Simulation summary

With r²SCAN+U, we obtain for cobalt ruthenium oxide (CoRuO4) (space group P21/c) an elastic stiffness constant C46 of -40.5 GPa.